Bi2Mg2Ba in P-3m1, #164
functional: r2SCAN+rVV10
mass per unit volume: 5.93 g/cc
cohesive energy: 2.98 eV/atom
lab value: density 5.95 g/cm³ (Al2CaSi2 type, X-ray density)

LiAuCl2 in R-3m, gap: HSE06, wavelength: 589, thickness: 500
functional: PBE with spin-orbit coupling, by independent particles and with the shift to HSE06's gap, at 589 nm
refractive index at 589 nm including spin-orbit coupling (for photon energies below the direct gap): 2.10
birefringence at 589 nm (if below the direct band gap, with SOC): 0.168